[OFR2] TlGeTe3 (space group P21/m, monoclinic) (remark: doubtful: the cell's symmetry or starting geometry may have kept it from a lower structure): density of states within about 0.2 eV of the Fermi energy = 0.383 states/eV per atom